First-principles data

| Formula | Theory | Result |
|---|---|---|
| orthorhombic InGaN2(010) [wurtzite (10-10)] on top of rhombohedral YOF(0001) | r²SCAN+rVV10 | work of separation 0.69 J/m^2; d_min (film–substrate) 2.00 angstrom; interface dipole 1.00 eV |
| Im-3m Na(110) on P63/mmc Pm(0001) | r²SCAN+rVV10 | work of separation 0.99 J/m^2; d_min (film–substrate) 3.49 angstrom; CPD -0.47 eV |